{"formula": "ZrB2O4F2", "sg": "Fmm2", "xc": "hybrid DFT (HSE06)", "energy above competing phases [meV/atom]": 64}
{"formula": "Hf1 O3 Pb1", "sg": "Pna21, orthorhombic", "xc": "DFT (r2SCAN)", "formation energy [eV per atom]": -2.75}